Relaxed structures from a DFT study of a Si vacancy near the interface of pseudomorphic Ge on Si(001)

They can include metastable forms and reference structures, such as a clean host or a free molecule. Learned potentials proposed many of the starting structures, and made any amorphous part.

A periodic cell (Ge120Si119, charge +1, net moment 1 μB), relaxed in r2SCAN:
239
Lattice="12.174 0 0 0 12.174 0 0 0 33.8162" pbc="T T T"
Ge 7.921 0.631 0.703
Ge 11.571 1.847 0.705
Ge 3.049 3.066 0.704
Ge 6.71 4.302 0.683
Ge 10.35 5.505 0.698
Ge 1.822 6.722 0.7
Ge 5.477 7.937 0.691
Ge 9.135 9.152 0.705
Ge 0.61 10.367 0.705
Ge 4.27 11.583 0.698
Ge 0.001 0.019 2.172
Ge 3.657 1.235 2.166
Ge 7.311 2.468 2.156
Ge 10.956 3.675 2.166
Ge 2.43 4.892 2.166
Ge 6.083 6.111 2.163
Ge 9.737 7.325 2.172
Ge 1.214 8.542 2.174
Ge 4.871 9.757 2.167
Ge 8.523 10.977 2.172
Ge 1.832 0.623 3.624
Ge 5.486 1.848 3.616
Ge 9.133 3.061 3.623
Ge 0.608 4.277 3.624
Ge 4.259 5.494 3.621
Ge 7.908 6.712 3.624
Ge 11.562 7.926 3.629
Ge 3.044 9.144 3.625
Ge 6.696 10.362 3.625
Ge 10.35 11.58 3.628
Ge 6.087 0.018 5.087
Ge 9.737 1.232 5.091
Ge 1.217 2.448 5.09
Ge 4.867 3.666 5.088
Ge 8.516 4.883 5.09
Ge 12.169 6.098 5.094
Ge 3.647 7.316 5.091
Ge 7.299 8.535 5.093
Ge 10.952 9.752 5.095
Ge 2.433 10.969 5.093
Ge 7.913 0.616 6.549
Ge 11.566 1.833 6.548
Ge 3.043 3.05 6.548
Ge 6.693 4.267 6.549
Ge 1.822 6.701 6.549
Ge 5.473 7.918 6.55
Ge 4.262 11.575 6.546
Ge 10.343 5.484 6.55
Ge 9.126 9.135 6.551
Ge 0.607 10.354 6.55
Ge 12.169 0.005 8.018
Ge 3.649 1.223 8.018
Ge 7.299 2.44 8.018
Ge 10.951 3.657 8.018
Ge 2.429 4.874 8.018
Ge 6.079 6.09 8.018
Ge 9.73 7.307 8.02
Ge 1.21 8.525 8.019
Ge 4.863 9.745 8.017
Ge 8.515 10.961 8.019
Ge 1.823 0.607 9.475
Ge 5.475 1.823 9.477
Ge 9.127 3.041 9.476
Ge 0.604 4.259 9.476
Ge 4.256 5.475 9.476
Ge 7.906 6.692 9.477
Ge 11.558 7.909 9.476
Ge 3.038 9.128 9.475
Ge 6.69 10.344 9.476
Ge 10.343 11.563 9.476
Ge 9.732 1.214 10.944
Ge 1.212 2.431 10.943
Ge 4.863 3.648 10.945
Ge 8.513 4.864 10.945
Ge 12.164 6.082 10.945
Ge 3.642 7.299 10.944
Ge 7.292 8.516 10.946
Ge 10.945 9.734 10.945
Ge 2.425 10.952 10.944
Ge 6.078 12.168 10.946
Ge 7.905 0.598 12.402
Ge 11.56 1.816 12.4
Ge 3.038 3.033 12.402
Ge 6.689 4.25 12.404
Ge 10.339 5.468 12.403
Ge 1.818 6.684 12.404
Ge 5.468 7.9 12.405
Ge 9.12 9.118 12.403
Ge 0.6 10.336 12.402
Ge 4.252 11.55 12.404
Ge 3.643 1.204 13.868
Ge 7.294 2.422 13.869
Ge 10.949 3.64 13.867
Ge 2.425 4.856 13.87
Ge 6.074 6.073 13.872
Ge 9.724 7.291 13.871
Ge 1.203 8.507 13.869
Ge 4.852 9.721 13.874
Ge 8.507 10.943 13.869
Ge 12.163 12.161 13.866
Ge 1.815 0.59 15.322
Ge 5.467 1.807 15.326
Ge 9.123 3.026 15.322
Ge 0.6 4.242 15.325
Ge 4.251 5.457 15.331
Ge 7.9 6.678 15.33
Ge 11.553 7.893 15.327
Ge 3.027 9.104 15.334
Ge 6.68 10.33 15.326
Ge 10.336 11.547 15.322
Ge 9.726 1.198 16.788
Ge 1.204 2.413 16.791
Ge 4.856 3.628 16.798
Ge 8.511 4.847 16.791
Ge 12.159 6.064 16.794
Ge 3.629 7.272 16.805
Ge 7.282 8.503 16.795
Ge 10.939 9.719 16.789
Ge 2.417 10.936 16.791
Ge 6.069 12.155 16.795
Si 7.9 0.586 18.193
Si 11.551 1.8 18.194
Si 3.026 3.016 18.2
Si 6.688 4.232 18.195
Si 10.336 5.45 18.199
Si 1.804 6.653 18.215
Si 5.456 7.891 18.202
Si 9.114 9.108 18.194
Si 0.592 10.323 18.195
Si 4.239 11.545 18.199
Si 6.07 6.057 19.545
Si 9.723 7.279 19.547
Si 3.627 1.192 19.562
Si 7.295 2.406 19.558
Si 10.941 3.619 19.557
Si 2.402 4.816 19.581
Si 1.199 8.494 19.55
Si 4.841 9.72 19.559
Si 8.507 10.934 19.55
Si 12.154 12.147 19.553
Si 1.795 0.58 20.929
Si 5.461 1.803 20.911
Si 9.123 3.01 20.924
Si 4.246 5.446 20.907
Si 7.897 6.667 20.905
Si 11.551 7.881 20.909
Si 3.011 9.112 20.926
Si 6.678 10.329 20.91
Si 10.331 11.537 20.918
Si 0.572 4.185 20.959
Si 9.725 1.179 22.294
Si 4.843 3.623 22.273
Si 8.506 4.843 22.268
Si 12.16 6.051 22.268
Si 3.646 7.278 22.258
Si 7.289 8.498 22.258
Si 10.948 9.708 22.27
Si 2.393 10.939 22.297
Si 6.064 12.15 22.272
Si 1.15 2.338 22.358
Si 7.896 0.583 23.639
Si 3.012 3.007 23.636
Si 6.675 4.239 23.626
Si 10.337 5.443 23.626
Si 1.829 6.654 23.609
Si 5.47 7.898 23.62
Si 9.12 9.108 23.618
Si 4.235 11.548 23.629
Si 0.564 10.321 23.679
Si 11.49 1.666 23.783
Si 3.604 1.186 24.991
Si 7.279 2.415 24.987
Si 10.937 3.614 24.995
Si 2.427 4.846 24.983
Si 6.083 6.076 24.979
Si 9.744 7.287 24.973
Si 1.24 8.478 24.958
Si 4.87 9.731 24.973
Si 8.523 10.928 24.962
Si 12.001 11.941 25.252
Si 5.443 1.818 26.343
Si 9.107 3.037 26.348
Si 0.589 4.273 26.338
Si 4.254 5.478 26.335
Si 7.911 6.704 26.329
Si 11.567 7.968 26.308
Si 3.044 9.134 26.334
Si 6.705 10.361 26.325
Si 1.765 0.577 26.366
Si 11.04 10 27.416
Si 6.101 0.01 27.691
Si 9.753 1.239 27.7
Si 1.211 2.447 27.699
Si 4.866 3.658 27.696
Si 8.516 4.884 27.694
Si 12.171 6.128 27.683
Si 3.667 7.316 27.688
Si 7.326 8.549 27.675
Si 2.475 10.968 27.711
Si 9.212 9.28 28.888
Si 7.929 0.634 29.036
Si 6.694 4.279 29.049
Si 10.35 5.516 29.035
Si 1.83 6.721 29.04
Si 5.498 7.937 29.043
Si 0.599 10.399 28.992
Si 11.56 1.855 29.051
Si 3.04 3.059 29.052
Si 4.291 11.582 29.062
Si 9.771 7.41 30.313
Si 0.006 0.026 30.397
Si 3.659 1.236 30.41
Si 7.31 2.459 30.403
Si 10.958 3.692 30.407
Si 2.436 4.894 30.404
Si 6.095 6.114 30.402
Si 1.202 8.56 30.371
Si 4.885 9.754 30.411
Si 8.542 10.984 30.377
Si 7.944 6.763 31.709
Si 11.565 7.951 31.742
Si 3.034 9.162 31.745
Si 1.829 0.63 31.764
Si 5.485 1.85 31.766
Si 9.136 3.073 31.76
Si 0.612 4.29 31.767
Si 4.264 5.506 31.761
Si 6.718 10.366 31.753
Si 10.354 11.593 31.756
Si 6.1 0.02 33.111
Si 9.745 1.244 33.116
Si 1.221 2.459 33.118
Si 4.874 3.68 33.117
Si 8.537 4.924 33.086
Si 12.17 6.122 33.108
Si 3.643 7.334 33.107
Si 7.314 8.546 33.112
Si 10.958 9.767 33.115
Si 2.436 10.978 33.118

A periodic cell (Ge120Si119, charge +1, net moment 1 μB), relaxed in r2SCAN:
239
Lattice="12.174 0 0 0 12.174 0 0 0 33.8162" pbc="T T T"
Ge 7.9 0.595 0.691
Ge 11.556 1.811 0.7
Ge 3.033 3.026 0.698
Ge 6.689 4.242 0.687
Ge 10.344 5.46 0.696
Ge 1.816 6.677 0.694
Ge 5.46 7.884 0.68
Ge 9.116 9.116 0.693
Ge 0.597 10.332 0.699
Ge 4.248 11.548 0.695
Ge 4.857 9.716 2.149
Ge 3.645 1.202 2.161
Ge 7.297 2.421 2.157
Ge 10.953 3.639 2.162
Ge 2.429 4.856 2.16
Ge 6.082 6.07 2.152
Ge 9.732 7.291 2.155
Ge 1.21 8.506 2.157
Ge 8.511 10.944 2.156
Ge 12.166 12.16 2.162
Ge 1.819 0.599 3.625
Ge 5.472 1.816 3.622
Ge 9.124 3.034 3.622
Ge 0.604 4.252 3.626
Ge 4.257 5.468 3.621
Ge 7.906 6.685 3.619
Ge 11.557 7.903 3.622
Ge 3.035 9.119 3.622
Ge 6.683 10.333 3.616
Ge 10.337 11.556 3.622
Ge 9.734 1.211 5.081
Ge 1.215 2.428 5.084
Ge 4.867 3.645 5.082
Ge 8.518 4.863 5.08
Ge 12.17 6.081 5.082
Ge 3.65 7.296 5.081
Ge 7.3 8.513 5.079
Ge 10.951 9.732 5.081
Ge 2.431 10.948 5.082
Ge 6.081 12.163 5.078
Ge 7.908 0.604 6.549
Ge 11.561 1.824 6.552
Ge 3.042 3.041 6.553
Ge 6.693 4.258 6.551
Ge 10.343 5.476 6.551
Ge 1.823 6.693 6.551
Ge 5.475 7.911 6.552
Ge 9.124 9.127 6.551
Ge 0.604 10.345 6.551
Ge 4.257 11.562 6.552
Ge 0 0 8.01
Ge 3.653 1.218 8.011
Ge 7.304 2.434 8.009
Ge 10.956 3.652 8.01
Ge 2.435 4.87 8.01
Ge 6.087 6.086 8.01
Ge 9.737 7.304 8.009
Ge 1.217 8.521 8.01
Ge 4.87 9.74 8.011
Ge 8.521 10.957 8.009
Ge 1.827 0.613 9.482
Ge 5.479 1.831 9.483
Ge 9.129 3.048 9.481
Ge 0.608 4.265 9.481
Ge 4.261 5.482 9.482
Ge 7.911 6.7 9.482
Ge 11.563 7.917 9.48
Ge 3.043 9.134 9.481
Ge 6.696 10.355 9.484
Ge 10.347 11.57 9.481
Ge 6.094 0.01 10.944
Ge 9.743 1.226 10.94
Ge 1.222 2.442 10.941
Ge 4.873 3.66 10.942
Ge 8.523 4.876 10.941
Ge 0 6.093 10.938
Ge 3.655 7.311 10.94
Ge 7.306 8.529 10.94
Ge 10.959 9.746 10.938
Ge 2.44 10.963 10.94
Ge 7.92 0.626 12.417
Ge 11.569 1.84 12.411
Ge 3.048 3.054 12.412
Ge 6.698 4.273 12.414
Ge 10.348 5.491 12.41
Ge 1.827 6.705 12.406
Ge 5.481 7.924 12.411
Ge 9.133 9.143 12.408
Ge 0.612 10.359 12.407
Ge 4.266 11.576 12.411
Ge 0.008 0.014 13.865
Ge 3.663 1.23 13.87
Ge 7.317 2.457 13.879
Ge 10.963 3.669 13.87
Ge 2.438 4.884 13.868
Ge 6.091 6.102 13.874
Ge 9.742 7.32 13.87
Ge 1.223 8.534 13.864
Ge 4.877 9.751 13.871
Ge 8.53 10.971 13.869
Ge 1.834 0.625 15.33
Ge 5.489 1.841 15.337
Ge 9.144 3.075 15.347
Ge 0.613 4.281 15.335
Ge 4.261 5.498 15.334
Ge 7.918 6.717 15.338
Ge 11.572 7.931 15.329
Ge 3.047 9.146 15.33
Ge 6.705 10.364 15.335
Ge 10.357 11.584 15.331
Ge 6.103 0.015 16.801
Ge 9.753 1.238 16.795
Ge 1.227 2.453 16.792
Ge 4.878 3.673 16.792
Ge 8.544 4.911 16.816
Ge 0.009 6.112 16.799
Ge 3.653 7.326 16.8
Ge 7.313 8.543 16.806
Ge 10.971 9.759 16.792
Ge 2.443 10.974 16.793
Si 7.934 0.625 18.206
Si 11.577 1.849 18.201
Si 3.051 3.065 18.198
Si 6.705 4.287 18.195
Si 10.372 5.533 18.234
Si 1.827 6.724 18.212
Si 5.477 7.939 18.205
Si 9.151 9.152 18.204
Si 0.618 10.373 18.203
Si 4.269 11.584 18.198
Si 7.313 2.458 19.544
Si 0.013 0.025 19.56
Si 3.656 1.237 19.551
Si 10.967 3.678 19.556
Si 2.439 4.889 19.555
Si 6.097 6.112 19.55
Si 9.782 7.374 19.61
Si 1.224 8.557 19.574
Si 4.87 9.766 19.566
Si 8.557 10.972 19.563
Si 1.837 0.628 20.923
Si 5.488 1.844 20.899
Si 9.136 3.069 20.907
Si 0.611 4.285 20.922
Si 4.268 5.498 20.907
Si 7.927 6.723 20.91
Si 3.04 9.163 20.939
Si 6.721 10.36 20.899
Si 10.379 11.589 20.943
Si 11.608 8.025 21.011
Si 6.122 0.015 22.24
Si 9.748 1.243 22.271
Si 1.206 2.441 22.286
Si 4.868 3.664 22.26
Si 8.522 4.889 22.261
Si 0.009 6.122 22.279
Si 3.667 7.325 22.27
Si 7.336 8.547 22.269
Si 2.44 10.997 22.318
Si 11.066 9.9 22.446
Si 7.923 0.622 23.614
Si 11.546 1.844 23.632
Si 3.042 3.047 23.616
Si 6.694 4.268 23.614
Si 10.344 5.5 23.615
Si 1.835 6.731 23.627
Si 5.503 7.924 23.621
Si 9.164 9.165 23.635
Si 4.316 11.573 23.593
Si 0.733 10.624 23.925
Si 3.611 1.178 24.943
Si 7.274 2.43 24.966
Si 10.929 3.658 24.966
Si 2.423 4.877 24.972
Si 6.087 6.087 24.974
Si 9.742 7.319 24.981
Si 1.235 8.569 24.999
Si 4.874 9.74 24.974
Si 8.519 10.974 24.98
Si 1.67 0.34 26.023
Si 5.44 1.796 26.317
Si 9.104 3.037 26.325
Si 0.596 4.219 26.311
Si 4.261 5.453 26.325
Si 7.914 6.691 26.329
Si 11.58 7.901 26.329
Si 6.695 10.341 26.335
Si 10.334 11.575 26.319
Si 3.077 9.079 26.353
Si 1.149 2.253 27.5
Si 2.407 10.926 27.626
Si 9.717 1.204 27.672
Si 4.845 3.615 27.672
Si 8.503 4.857 27.684
Si 12.171 6.053 27.678
Si 3.667 7.259 27.701
Si 7.303 8.513 27.686
Si 10.961 9.742 27.661
Si 6.068 12.159 27.68
Si 2.974 2.941 28.936
Si 7.892 0.592 29.037
Si 11.559 1.79 29.002
Si 6.672 4.236 29.035
Si 10.339 5.458 29.036
Si 1.819 6.662 29.036
Si 5.482 7.89 29.05
Si 9.132 9.124 29.032
Si 0.608 10.324 29.026
Si 4.228 11.55 29.011
Si 2.403 4.791 30.339
Si 3.626 1.192 30.373
Si 7.289 2.417 30.396
Si 10.957 3.621 30.374
Si 6.078 6.059 30.401
Si 9.733 7.288 30.391
Si 1.208 8.496 30.389
Si 4.846 9.724 30.38
Si 8.511 10.943 30.392
Si 12.163 12.149 30.382
Si 1.81 0.586 31.749
Si 5.455 1.806 31.743
Si 9.128 3.019 31.743
Si 0.598 4.231 31.745
Si 4.231 5.427 31.721
Si 6.677 10.333 31.744
Si 7.907 6.674 31.755
Si 11.557 7.894 31.754
Si 3.029 9.108 31.751
Si 10.34 11.548 31.752
Si 9.732 1.2 33.108
Si 1.207 2.412 33.108
Si 4.855 3.63 33.104
Si 8.522 4.847 33.104
Si 12.168 6.064 33.101
Si 3.633 7.265 33.085
Si 7.289 8.505 33.1
Si 10.946 9.721 33.108
Si 2.422 10.936 33.106
Si 6.07 12.158 33.101

A periodic cell (Ge120Si119, charge +1, net moment 1 μB), relaxed in r2SCAN:
239
Lattice="12.174 0 0 0 12.174 0 0 0 33.8162" pbc="T T T"
Ge 7.898 0.592 0.694
Ge 11.554 1.808 0.701
Ge 3.032 3.023 0.699
Ge 6.685 4.237 0.693
Ge 10.341 5.457 0.698
Ge 1.816 6.674 0.696
Ge 5.46 7.883 0.685
Ge 9.113 9.114 0.695
Ge 0.595 10.33 0.7
Ge 4.246 11.546 0.699
Ge 3.643 1.2 2.163
Ge 7.295 2.417 2.161
Ge 10.951 3.637 2.164
Ge 2.428 4.853 2.162
Ge 6.081 6.068 2.156
Ge 9.73 7.289 2.156
Ge 1.209 8.504 2.159
Ge 4.856 9.714 2.152
Ge 8.509 10.941 2.158
Ge 12.165 12.158 2.163
Ge 1.817 0.598 3.627
Ge 5.47 1.814 3.626
Ge 9.122 3.032 3.624
Ge 0.603 4.25 3.627
Ge 4.256 5.466 3.624
Ge 7.905 6.683 3.622
Ge 11.555 7.902 3.623
Ge 3.034 9.117 3.624
Ge 6.683 10.331 3.619
Ge 10.336 11.554 3.624
Ge 9.734 1.209 5.083
Ge 1.214 2.426 5.086
Ge 4.867 3.643 5.084
Ge 8.518 4.861 5.082
Ge 12.169 6.08 5.083
Ge 3.649 7.295 5.082
Ge 7.299 8.512 5.08
Ge 10.95 9.73 5.082
Ge 2.43 10.947 5.083
Ge 6.08 12.161 5.081
Ge 7.907 0.603 6.551
Ge 11.56 1.823 6.553
Ge 3.041 3.041 6.554
Ge 6.692 4.257 6.553
Ge 10.343 5.475 6.552
Ge 1.822 6.692 6.553
Ge 5.474 7.91 6.553
Ge 9.124 9.126 6.552
Ge 0.603 10.344 6.552
Ge 4.256 11.561 6.554
Ge 0 -0.001 8.011
Ge 3.653 1.217 8.012
Ge 7.304 2.433 8.009
Ge 10.956 3.651 8.011
Ge 2.434 4.869 8.011
Ge 6.087 6.086 8.01
Ge 9.737 7.303 8.01
Ge 1.217 8.521 8.01
Ge 4.87 9.739 8.012
Ge 8.521 10.956 8.01
Ge 1.827 0.614 9.482
Ge 5.479 1.832 9.483
Ge 9.129 3.048 9.482
Ge 0.608 4.265 9.482
Ge 4.26 5.482 9.482
Ge 7.911 6.7 9.482
Ge 11.563 7.917 9.481
Ge 3.043 9.134 9.482
Ge 6.696 10.354 9.484
Ge 10.348 11.57 9.482
Ge 6.095 0.011 10.943
Ge 9.744 1.226 10.94
Ge 1.222 2.443 10.941
Ge 4.873 3.66 10.942
Ge 8.523 4.877 10.941
Ge 0.001 6.094 10.939
Ge 3.655 7.311 10.94
Ge 7.307 8.529 10.94
Ge 10.96 9.746 10.938
Ge 2.44 10.964 10.94
Ge 7.921 0.627 12.415
Ge 11.569 1.84 12.411
Ge 3.048 3.056 12.412
Ge 6.698 4.274 12.413
Ge 10.348 5.492 12.411
Ge 1.828 6.706 12.407
Ge 5.481 7.925 12.41
Ge 9.134 9.143 12.408
Ge 0.613 10.36 12.406
Ge 4.267 11.578 12.409
Ge 0.009 0.015 13.865
Ge 3.664 1.232 13.869
Ge 7.318 2.457 13.877
Ge 10.964 3.67 13.87
Ge 2.439 4.886 13.869
Ge 6.091 6.103 13.872
Ge 9.742 7.321 13.87
Ge 1.223 8.536 13.864
Ge 4.879 9.754 13.868
Ge 8.531 10.972 13.868
Ge 1.835 0.627 15.329
Ge 5.49 1.843 15.335
Ge 9.144 3.076 15.346
Ge 0.614 4.283 15.335
Ge 4.263 5.5 15.334
Ge 7.917 6.719 15.337
Ge 11.572 7.933 15.328
Ge 3.049 9.15 15.326
Ge 6.707 10.365 15.333
Ge 10.357 11.586 15.33
Ge 6.104 0.017 16.798
Ge 9.754 1.24 16.794
Ge 1.229 2.455 16.791
Ge 4.881 3.674 16.792
Ge 8.542 4.911 16.814
Ge 0.009 6.115 16.798
Ge 3.657 7.332 16.795
Ge 7.312 8.546 16.805
Ge 10.97 9.761 16.792
Ge 2.444 10.976 16.791
Si 7.934 0.627 18.204
Si 11.578 1.852 18.199
Si 3.054 3.067 18.196
Si 6.707 4.287 18.197
Si 10.37 5.533 18.229
Si 1.831 6.731 18.205
Si 5.477 7.942 18.206
Si 9.15 9.154 18.203
Si 0.619 10.375 18.201
Si 4.272 11.586 18.196
Si 3.663 1.238 19.548
Si 7.318 2.458 19.547
Si 2.446 4.9 19.545
Si 0.014 0.027 19.558
Si 10.969 3.681 19.553
Si 6.098 6.114 19.551
Si 9.778 7.372 19.605
Si 1.225 8.56 19.571
Si 4.869 9.77 19.568
Si 8.553 10.975 19.561
Si 1.841 0.634 20.916
Si 5.493 1.844 20.902
Si 9.144 3.066 20.91
Si 0.618 4.301 20.905
Si 4.27 5.502 20.908
Si 7.928 6.722 20.911
Si 3.036 9.169 20.942
Si 6.719 10.362 20.902
Si 10.377 11.591 20.937
Si 11.605 8.019 21.001
Si 6.125 0.017 22.249
Si 9.763 1.241 22.277
Si 1.22 2.465 22.258
Si 4.873 3.668 22.259
Si 8.527 4.888 22.262
Si 0.009 6.125 22.276
Si 3.663 7.329 22.271
Si 7.332 8.545 22.269
Si 2.429 11.005 22.321
Si 11.048 9.888 22.426
Si 7.935 0.617 23.62
Si 11.59 1.847 23.611
Si 3.045 3.056 23.611
Si 6.699 4.267 23.614
Si 10.35 5.492 23.617
Si 1.83 6.737 23.628
Si 5.5 7.925 23.622
Si 9.159 9.158 23.636
Si 4.309 11.576 23.598
Si 0.697 10.613 23.9
Si 3.599 1.185 24.944
Si 7.277 2.426 24.967
Si 10.94 3.645 24.961
Si 2.422 4.881 24.972
Si 6.087 6.086 24.974
Si 9.743 7.313 24.981
Si 1.224 8.577 25
Si 4.874 9.742 24.976
Si 8.534 10.968 24.987
Si 1.659 0.378 26.05
Si 5.437 1.795 26.316
Si 9.113 3.023 26.321
Si 0.596 4.223 26.313
Si 4.259 5.456 26.325
Si 7.915 6.685 26.331
Si 11.576 7.896 26.336
Si 6.7 10.338 26.335
Si 10.358 11.535 26.34
Si 3.069 9.086 26.351
Si 1.148 2.273 27.522
Si 2.393 10.932 27.626
Si 9.727 1.188 27.667
Si 4.844 3.616 27.672
Si 8.507 4.848 27.681
Si 12.169 6.051 27.682
Si 3.66 7.263 27.699
Si 7.301 8.507 27.689
Si 10.949 9.716 27.69
Si 6.066 12.157 27.679
Si 2.98 2.947 28.947
Si 7.896 0.587 29.033
Si 11.556 1.788 29.01
Si 6.675 4.232 29.034
Si 10.337 5.452 29.039
Si 1.817 6.661 29.039
Si 5.477 7.888 29.049
Si 9.121 9.107 29.05
Si 0.604 10.318 29.034
Si 4.223 11.549 29.009
Si 2.403 4.794 30.346
Si 3.625 1.19 30.376
Si 7.29 2.412 30.395
Si 10.954 3.618 30.38
Si 6.077 6.055 30.4
Si 9.727 7.276 30.403
Si 1.208 8.492 30.395
Si 4.842 9.722 30.38
Si 8.507 10.938 30.396
Si 12.161 12.146 30.387
Si 5.456 1.803 31.744
Si 9.124 3.017 31.747
Si 0.597 4.229 31.748
Si 4.232 5.426 31.724
Si 6.672 10.331 31.746
Si 1.809 0.584 31.752
Si 7.901 6.666 31.762
Si 11.554 7.889 31.758
Si 3.029 9.104 31.755
Si 10.337 11.545 31.755
Si 9.729 1.197 33.11
Si 1.206 2.41 33.11
Si 4.854 3.626 33.105
Si 8.517 4.841 33.11
Si 12.167 6.061 33.105
Si 3.634 7.263 33.089
Si 7.286 8.502 33.102
Si 10.944 9.718 33.11
Si 2.421 10.933 33.109
Si 6.068 12.155 33.104
